Simulation summary

HSE06 predicts that an O vacancy in amorphous InGaZnO4 of low density (4.75 g/cm³) (mean over samples, Fermi level at the conduction band minimum, against ½O2) (remark: a learned potential made the glass; not checked against measurements) has a formation energy E^f[X^q] of the lowest-energy site, q = +2 of 2.78 eV and a formation energy E^f[X^q] of the lowest-energy site, q = 0 of 2.39 eV.
DD-PBE0 gives oxygen vacancy in amorphous indium–gallium oxide (In:Ga atomic ratio 3:1) (180-atom model no. 2, E<sub>F</sub> = E<sub>CBM</sub>, chemical potential from ½O<sub>2</sub>) (remark: a learned potential made the glass; not checked against measurements) a formation energy E^f[X^q] of the lowest-energy site, q = +2 of 1.91 eV and a formation energy E^f[X^q] of the lowest-energy site, q = 0 of 2.48 eV.
HISS gives H interstitial in an amorphous Ga-Zn mixed oxide (Ga:Zn = 5:1 by moles of metal) (174-atom model no. 6, E<sub>F</sub> = E<sub>CBM</sub>, chemical potential from ½H<sub>2</sub>) (remark: a learned potential made the glass; not checked against measurements; includes a lasting rearrangement of the glass) a formation energy at the energetically preferred site for a hydroxyl beside a pair of trapped electrons, net charge -1 of -0.31 eV.
r2SCAN gives an O vacancy in amorphous In-Ga-Zn oxide (In:Ga:Zn = 2:1:2) (mean over samples, Fermi level at the conduction band minimum, against ½O2) (remark: a learned potential made the glass; not checked against measurements) a formation energy E^f[X^q] of the lowest-energy site, q = +2 of 1.56 eV and a formation energy E^f[X^q] of the lowest-energy site, q = 0 of 2.55 eV.
r2SCAN predicts that amorphous indium gallium zinc oxide (In:Ga:Zn = 4:1:1 in atomic ratio) with interstitial hydrogen (174-atom model no. 3, E<sub>F</sub> = E<sub>CBM</sub>, chemical potential from ½H<sub>2</sub>) (remark: a learned potential made the glass; not checked against measurements) has a formation energy E^f[X^q] of the lowest-energy site, q = +1 of -1.45 eV, a formation energy of the charge -1 defect at its most stable site, with only hydrides counted in the -1 state of 0.72 eV and a formation energy at the energetically preferred site for a hydroxyl beside a pair of trapped electrons, net charge -1 of 0.75 eV.
HISS gives oxygen vacancy in amorphous indium–gallium oxide (In:Ga atomic ratio 2:1) (180-atom model no. 8, E<sub>F</sub> = E<sub>CBM</sub>, chemical potential from ½O<sub>2</sub>) (remark: a learned potential made the glass; not checked against measurements) a formation energy E^f[X^q] of the lowest-energy site, q = +2 of 1.66 eV and a formation energy E^f[X^q] of the lowest-energy site, q = 0 of 2.61 eV.
r2SCAN gives oxygen vacancy in 10:1:1 amorphous In-Ga-Zn oxide (In:Ga:Zn cation ratio) (177-atom model no. 3, E<sub>F</sub> = E<sub>CBM</sub>, chemical potential from ½O<sub>2</sub>) (remark: a learned potential made the glass; not checked against measurements) a formation energy E^f[X^q] of the lowest-energy site, q = 0 of 2.58 eV.
HSE06 (relaxed in HSE06) predicts that amorphous indium gallium zinc oxide (In:Ga:Zn = 1:2:1 in atomic ratio) with interstitial hydrogen (171-atom model no. 4, E<sub>F</sub> = E<sub>CBM</sub>, chemical potential from ½H<sub>2</sub>) (remark: a learned potential made the glass; not checked against measurements) has a formation energy E^f[X^q] of the lowest-energy site, q = +1 of -1.08 eV and a formation energy of the charge -1 defect at its most stable site, with only hydrides counted in the -1 state of 0.71 eV.
HSE06 (relaxed in HSE06) gives amorphous indium gallium zinc oxide (In:Ga:Zn = 1:3:2 in atomic ratio) with interstitial hydrogen (168-atom model no. 8, E<sub>F</sub> = E<sub>CBM</sub>, chemical potential from ½H<sub>2</sub>) (remark: a learned potential made the glass; not checked against measurements) a formation energy E^f[X^q] of the lowest-energy site, q = +1 of -0.66 eV and a formation energy of the charge -1 defect at its most stable site, with only hydrides counted in the -1 state of 0.37 eV.
DD-PBE0 gives oxygen vacancy in 4:2:3 amorphous In-Ga-Zn oxide (In:Ga:Zn cation ratio) (168-atom model no. 1, E<sub>F</sub> = E<sub>CBM</sub>, chemical potential from ½O<sub>2</sub>) (remark: a learned potential made the glass; not checked against measurements; corrected for the glass's own relaxation) a formation energy E^f[X^q] of the lowest-energy site, q = +2 of 2.64 eV.
HSE06 (relaxed in HSE06) predicts that oxygen vacancy in amorphous indium–zinc oxide (In:Zn atomic ratio 1:5) (150-atom model no. 6, E<sub>F</sub> = E<sub>CBM</sub>, chemical potential from ½O<sub>2</sub>) (remark: a learned potential made the glass; not checked against measurements; corrected for the glass's own relaxation) has a formation energy E^f[X^q] of the lowest-energy site, q = +2 of 1.96 eV and a formation energy E^f[X^q] of the lowest-energy site, q = 0 of 2.44 eV.
DD-PBE0 predicts that oxygen vacancy in 2:3:1 amorphous In-Ga-Zn oxide (In:Ga:Zn cation ratio) (174-atom model no. 8, E<sub>F</sub> = E<sub>CBM</sub>, chemical potential from ½O<sub>2</sub>) (remark: a learned potential made the glass; not checked against measurements; corrected for the glass's own relaxation) has a formation energy E^f[X^q] of the lowest-energy site, q = +2 of 3.06 eV.
DD-PBE0 predicts that H interstitial in an amorphous In-Zn mixed oxide (In:Zn = 1:2 by moles of metal) (156-atom model no. 6, E<sub>F</sub> = E<sub>CBM</sub>, chemical potential from ½H<sub>2</sub>) (remark: a learned potential made the glass; not checked against measurements; includes a lasting rearrangement of the glass) has a formation energy at the energetically preferred site for a hydroxyl beside a pair of trapped electrons, net charge -1 of 0.45 eV.
DD-PBE0 predicts that H interstitial in an amorphous Ga-Zn mixed oxide (Ga:Zn = 1:2 by moles of metal) (156-atom model no. 2, E<sub>F</sub> = E<sub>CBM</sub>, chemical potential from ½H<sub>2</sub>) (remark: a learned potential made the glass; not checked against measurements; includes a lasting rearrangement of the glass) has a formation energy at the energetically preferred site for a hydroxyl beside a pair of trapped electrons, net charge -1 of -0.18 eV.
HSE06 (relaxed in HSE06) predicts that amorphous indium gallium zinc oxide (In:Ga:Zn = 1:1:2 in atomic ratio) with interstitial hydrogen (162-atom model no. 7, E<sub>F</sub> = E<sub>CBM</sub>, chemical potential from ½H<sub>2</sub>) (remark: a learned potential made the glass; not checked against measurements; includes a lasting rearrangement of the glass) has a formation energy at the energetically preferred site for a hydroxyl beside a pair of trapped electrons, net charge -1 of 0.03 eV.
HSE06 predicts that oxygen vacancy in 3:2:1 amorphous In-Ga-Zn oxide (In:Ga:Zn cation ratio) (174-atom model no. 8, E<sub>F</sub> = E<sub>CBM</sub>, chemical potential from ½O<sub>2</sub>) (remark: a learned potential made the glass; not checked against measurements) has a formation energy E^f[X^q] of the lowest-energy site, q = +2 of 2.15 eV and a formation energy E^f[X^q] of the lowest-energy site, q = 0 of 2.08 eV.
DD-PBE0 predicts that amorphous indium gallium zinc oxide (In:Ga:Zn = 5:1:3 in atomic ratio) with interstitial hydrogen (168-atom model no. 6, E<sub>F</sub> = E<sub>CBM</sub>, chemical potential from ½H<sub>2</sub>) (remark: a learned potential made the glass; not checked against measurements) has a formation energy E^f[X^q] of the lowest-energy site, q = +1 of -1.08 eV, a formation energy of the charge -1 defect at its most stable site, with only hydrides counted in the -1 state of 0.72 eV and a formation energy at the energetically preferred site for a hydroxyl beside a pair of trapped electrons, net charge -1 of 0.01 eV.
DD-PBE0 predicts that interstitial H in amorphous In-Ga oxide (In:Ga = 1:2) (mean over samples, Fermi level at the conduction band minimum, against ½H2) (remark: a learned potential made the glass; not checked against measurements) has a formation energy E^f[X^q] of the lowest-energy site, q = +1 of -0.44 eV and a formation energy of the charge -1 defect at its most stable site, with only hydrides counted in the -1 state of 0.15 eV.
r2SCAN predicts that interstitial H in amorphous Ga-Zn oxide (Ga:Zn = 1:5) (150-atom sample no. 1, Fermi level at the conduction band minimum, against ½H2) (remark: a learned potential made the glass; not checked against measurements; includes a lasting rearrangement of the glass) has a formation energy at the energetically preferred site for a hydroxyl beside a pair of trapped electrons, net charge -1 of 0.13 eV.
HISS gives oxygen vacancy in amorphous gallium–zinc oxide (Ga:Zn atomic ratio 1:1) (162-atom model no. 2, E<sub>F</sub> = E<sub>CBM</sub>, chemical potential from ½O<sub>2</sub>) (remark: a learned potential made the glass; not checked against measurements) a formation energy E^f[X^q] of the lowest-energy site, q = +2 of 3.57 eV and a formation energy E^f[X^q] of the lowest-energy site, q = 0 of 3.52 eV.
HISS gives H interstitial in an amorphous Ga-Zn mixed oxide (Ga:Zn = 2:1 by moles of metal) (168-atom model no. 6, E<sub>F</sub> = E<sub>CBM</sub>, chemical potential from ½H<sub>2</sub>) (remark: a learned potential made the glass; not checked against measurements; includes a lasting rearrangement of the glass) a formation energy at the energetically preferred site for a hydroxyl beside a pair of trapped electrons, net charge -1 of -0.11 eV.
DD-PBE0 predicts that H interstitial in amorphous Ga<sub>2</sub>O<sub>3</sub> (180-atom model no. 4, E<sub>F</sub> = E<sub>CBM</sub>, chemical potential from ½H<sub>2</sub>) (remark: a learned potential made the glass; not checked against measurements) has a formation energy E^f[X^q] of the lowest-energy site, q = +1 of 0.39 eV and a formation energy of the charge -1 defect at its most stable site, with only hydrides counted in the -1 state of -0.72 eV.
HISS predicts that interstitial H in amorphous In-Ga-Zn oxide (In:Ga:Zn = 2:1:1) (171-atom sample no. 2, Fermi level at the conduction band minimum, against ½H2) (remark: a learned potential made the glass; not checked against measurements) has a formation energy E^f[X^q] of the lowest-energy site, q = +1 of -0.66 eV, a formation energy of the charge -1 defect at its most stable site, with only hydrides counted in the -1 state of 0.38 eV and a formation energy at the energetically preferred site for a hydroxyl beside a pair of trapped electrons, net charge -1 of -0.58 eV.
DD-PBE0 predicts that amorphous indium gallium zinc oxide (In:Ga:Zn = 3:1:1 in atomic ratio) with interstitial hydrogen (168-atom model no. 4, E<sub>F</sub> = E<sub>CBM</sub>, chemical potential from ½H<sub>2</sub>) (remark: a learned potential made the glass; not checked against measurements; includes a lasting rearrangement of the glass) has a formation energy at the energetically preferred site for a hydroxyl beside a pair of trapped electrons, net charge -1 of 0.39 eV.